HSE06 on r²SCAN geometries run on SiC [P63mc], single Shockley stacking fault (1,3) on (0001), 4H polytype, Zhdanov numbers counted towards the Si face finished: fault energy per unit area = 14.8 mJ/m²
PBEsol on r²SCAN geometries run on ZnTe [F-43m, #216], coherent twin boundary with (111) as the twin plane, rotational twin, 2% biaxial compressive strain in-plane (remark: not checked against measurements) finished: fault energy per unit area = 6.5 mJ/m²
PBEsol on r²SCAN geometries run on Rh [Fm-3m, #225], (111) ISF, compressed by 3% perpendicular to the plane, with the work term for that constant stress included (remark: not checked against measurements) finished: fault energy per unit area = 215 mJ/m²
PBEsol on r²SCAN geometries run on ScAl3 [Pm-3m, #221], (111) SISF, translation vector 1/3[-1-12], at a constant stress giving 3% elongation along the plane normal, with the work against it counted (remark: the same calculation in r2SCAN missed its lab check) finished: fault energy per unit area = 249 mJ/m²
LDA on r²SCAN geometries run on GaP [F-43m], coherent twin boundary on (111), a rotation twin, with 2×10²⁰ free holes per cm³ (remark: not checked against measurements) finished: fault energy per unit area = 16.8 mJ/m²
RPBE on r²SCAN geometries run on Pd [Fm-3m, #225], coherent twin boundary with (111) as the twin plane (remark: not checked against measurements) finished: fault energy per unit area = 62.0 mJ/m²
PBEsol on r²SCAN geometries run on intrinsic stacking fault (ISF) on the (111) plane of random zincblende Zn0.5Cd0.5Se, unsegregated (remark: the same calculation in r2SCAN missed its lab check) finished: stacking fault energy = 8.3 mJ/m²
LDA on r²SCAN geometries run on Ru [P6_3/mmc, #194], (0001) intrinsic stacking fault with ...ABABCBCB... stacking (remark: not checked against measurements) finished: fault energy per unit area = 359 mJ/m²
LDA on r²SCAN geometries run on Hf [P6_3/mmc, #194], coherent twin boundary with (10-11) as the twin plane (remark: not checked against measurements) finished: fault energy per unit area = 155 mJ/m²
LDA on r²SCAN geometries run on CdSe [F-43m, #216], APB on (110), with an in-plane translation away from the ideal structure (remark: not checked against measurements) finished: fault energy per unit area = 1338 mJ/m²
r2SCAN run on Ge [Fd-3m, #227], (111) ISF, using a short periodic cell (remark: this method missed its lab check on alloys) finished: fault energy per unit area = 78.4 mJ/m²
LDA on r²SCAN geometries run on BP [F-43m, #216], APB on (112), mean value for two symmetry-inequivalent boundaries (remark: not checked against measurements) finished: fault energy per unit area = 999 mJ/m²
PBEsol on r²SCAN geometries run on CdS [F-43m, #216], hexagonal stacking inclusion, four layers thick, on (111), for the two interfaces together (remark: not checked against measurements) finished: fault energy per unit area = -13.7 mJ/m²
LDA on r²SCAN geometries run on ZnS [F-43m], intrinsic stacking fault on (111) (remark: the same calculation in r2SCAN missed its lab check) finished: fault energy per unit area = 16.3 mJ/m²
PBEsol on r²SCAN geometries run on Mg [P6_3/mmc, #194], (0001) intrinsic stacking fault with ...ABABCBCB... stacking (remark: not checked against measurements) finished: fault energy per unit area = 18.1 mJ/m²
r2SCAN run on I2 stacking fault on (0001) in a random wurtzite Zn0.667Mg0.333O alloy, unsegregated (remark: this method missed its lab check) finished: stacking fault energy = 114 mJ/m²
r2SCAN run on ISF on (111) in a chemically disordered fcc Cu0.833Ga0.167 alloy, unsegregated (remark: this method missed its lab check) finished: stacking fault energy = -14.2 mJ/m²
LDA on r²SCAN geometries run on Au [Fm-3m], inclusion of four hexagonally stacked layers on (111), both faces together (remark: not checked against measurements) finished: fault energy per unit area = 72.8 mJ/m²
PBEsol on r²SCAN geometries run on AlSb [F-43m, #216], (111) nanotwin three interplanar spacings thick, for the two interfaces together (remark: not checked against measurements) finished: fault energy per unit area = 18.5 mJ/m²
PBEsol on r²SCAN geometries run on BN [F-43m, #216], APB on (110), after in-plane rigid-body translation from the ideal structure, free electron concentration 2×10²⁰ cm⁻³ (remark: not checked against measurements) finished: fault energy per unit area = 5815 mJ/m²
PBEsol on r²SCAN geometries run on ISF on (111) in a chemically disordered fcc Ir0.667Ru0.333 alloy, unsegregated (remark: the same calculation in r2SCAN missed its lab check) finished: stacking fault energy = 140 mJ/m²
PBEsol on r²SCAN geometries run on ZnSe [F-43m], intrinsic stacking fault on (111), in a short supercell (remark: the same calculation in r2SCAN missed its lab check on alloys) finished: fault energy per unit area = 18.9 mJ/m²
PBEsol on r²SCAN geometries run on InN [P63mc], prismatic stacking fault on (11-20), with a shift of 1/2[1-101] (remark: not checked against measurements) finished: fault energy per unit area = 627 mJ/m²
r2SCAN run on GaSb [F-43m, #216], coherent twin boundary with (111) as the twin plane, rotational twin, n-type, carrier concentration 2×10^20 cm^-3 (remark: not checked against measurements) finished: fault energy per unit area = 24.2 mJ/m²